According to rev-vdW-DF2, Ta(NH2)I3 adsorbed on N-terminated ε-TaN(10-11) (remark: some starts fell apart, so it may be short-lived) has a shortest bond from adsorbate Ta to surface N of 2.05 Å, a shortest bond from adsorbate Ta to surface Ta of 2.59 Å, a shortest bond from adsorbate I to surface Ta of 2.85 Å, a shortest bond from adsorbate N to surface Ta of 2.35 Å, a longest Ta-I bond length within the adsorbate of 3.11 Å and a Ta-N bond length within the adsorbate of 2.16 Å.